Calculated properties

Calculations on Ba4BiAsO (Cmcm, no. 63) with r2SCAN+rVV10 yield a computed min. direct gap of 0.89 eV and a computed E_g^SOC of 0.54 eV. Calculations on Bi2FeInO6 (R3, no. 146) with HSE06 yield a computed min. direct gap of 3.51 eV and a computed E_g^SOC of 3.39 eV. Calculations on Fr4Mn3F10 (I4/mmm, no. 139) with r2SCAN+U yield a computed min. direct gap of 4.34 eV and a computed E_g^SOC of 4.24 eV. With HSE06, we obtain for LaHBr2 (P63/mmc, no. 194) a computed min. direct gap of 4.90 eV and a computed E_g^SOC of 4.88 eV.